Calculated properties

compound  system  method  remark  electron affinity (EA) [eV]
Sb2Se3  sheet, two layers, parallel, Se over Sb  revPBE+D3(BJ)  -  4.70
Sb₂Se₂Te  2D sheet, parallel bilayer, Se-on-Te stacking  PBE+D3  doubtful  3.91
ordered InTe₀.₅Se₀.₅  2D sheet, double layer, interlayer rotation 180°, Se at the In top site  hybrid DFT (HSE06)  doubtful  3.96
WSeTe  2D sheet  vdW-DF-C09  doubtful  4.08
ScSbTe3  sheet, two layers, parallel, Te over Sb  DFT (LDA)  doubtful  3.50
MoS₂  2D sheet  rev-vdW-DF2  -  4.36
Bi2Te2S  sheet, two layers, turned 180°, Te over S  rVV10  doubtful  4.64
SnS₂  2D sheet, parallel-stacked bilayer, S on top of S  PBE+D3(BJ)  -  5.24
Bi₂Se₃  2D sheet  PBE+D4  -  5.00
BiInSeTe₂  2D sheet, parallel bilayer, Te-on-Se stacking  DFT (LDA)  doubtful  5.32
ZrSSe  2D sheet, double layer, interlayer rotation 180°, S at the Se top site  PBE+D3(BJ)  doubtful  5.37
ordered InSe₀.₅S₀.₅  2D sheet, double layer, interlayer rotation 180°, Se at the S top site  HSE06@PBE  doubtful  4.61
WSSe  2D sheet, parallel bilayer, S-on-Se stacking  DFT (PBE)  doubtful  3.15
CaCl₂  2D sheet, parallel-stacked bilayer, Cl on top of Cl  PBE+D3(BJ)  -  2.47
GaTe  2D sheet, double layer, interlayer rotation 180°, Te at the Ga top site  PBE+D3  -  4.05
GeSSe  2D sheet  PBEsol+D3(BJ)  doubtful  5.93
InGaTe2  sheet, two layers, turned 180°, Te over Te  vdW-DF-cx  doubtful  3.84
ordered GaTe₀.₅Se₀.₅  2D sheet  DFT (LDA)  doubtful  4.31
GaSe  2D sheet, 2L, θ = 180°, Se atop Se  r2SCAN+D4  -  3.75
ordered AlSe₀.₅S₀.₅  2D sheet, parallel-stacked bilayer with Se in the hollow position  revPBE+D3(BJ)  doubtful  4.06
BiSbSe₂Te  2D sheet, parallel-stacked bilayer, Se on top of Se  r2SCAN+rVV10  -  4.69
InS  2D sheet, double layer, interlayer rotation 180°, S at the In top site  hybrid DFT (HSE06)  -  4.30
SiSSe  2D sheet, double layer, interlayer rotation 180°, Se at the Si top site  PBE+D3(BJ)  doubtful  5.51
Bi₂S₃  2D sheet, parallel bilayer, S-on-Bi stacking  HSE06@PBE  -  5.08
Bi2SeTe2  sheet, two layers, turned 180°, Te over Te  PBE+D3(BJ)  doubtful  4.98
InGaSTe  sheet  r2SCAN+D3(BJ)-ATM  doubtful  3.46
WSTe  2D sheet, double layer, interlayer rotation 180°, S at the W top site  HSE06@PBE  doubtful  2.75
InSe  2D sheet, double layer, interlayer rotation 180°, Se at the In top site  DFT (PBEsol)  -  4.46
CdBr₂  2D sheet, parallel-stacked bilayer, Br on top of Br  rev-vdW-DF2  -  4.38
Ge₂SbBiSe₅  2D sheet, parallel bilayer, Se-on-Sb stacking  rev-vdW-DF2  doubtful  4.90
InGaSSe  2D sheet, bilayer, one layer rotated by 180°, Se at the hollow site  revPBE+D3(BJ)  -  4.49
ordered AlTe₀.₅Se₀.₅  2D sheet  r2SCAN+D3(BJ)  doubtful  3.56